First-principles data

C16H18N2O3S (P-1) by r²SCAN+rVV10 → distance to the next valence band 0.01 eV